DFT results

Task: estimate the HSE06 on r2SCAN geometries result for an O vacancy holding one H (charge 0; as H on metal; the missing O was bonded to 3 Ga; nearest metals Ga at 1.7 Å, Ga at 1.9 Å, Ga at 2.2 Å, Ga at 3.0 Å and Zn at 3.4 Å) in a-InGaZnO4 (cooling rate 3 K/ps) (remark: not checked against measurements; a learned potential made the glass; this form is never the stable one in HSE06).
Answer: standard deviation of the whole ESR pattern from In, Ga and H hyperfine splittings 65.9 mT, standard deviation of the whole ESR pattern from In, Ga and H hyperfine splittings (without the nucleus that adds most) 31.2 mT and participation ratio of the spin (as a share of a cell of about 170 atoms) 0.054